crystal & case & theory & remark & transition-state energy (relative to the separated reactants) [eV] & activation barrier (from the adsorbed state) [eV] \\
\hline
amorphous HfO2 with 6.7 OH per nm² & reaction O-[C2H6ClSi]* + HfCl4 → O-HfCl3* + [C2H6ClSi]Cl at a full inhibitor layer of dichlorodimethylsilane (bound by SiMe2Cl2 + H* → SiC2H6Cl* + HCl; 3.3 per nm²), less one molecule per cell,, 1.19 nm² cell & r2SCAN+rVV10 & not checked against measurements; an unconfirmed saddle; one patch of a glass that a learned potential made & 0.71 & 1.93 \\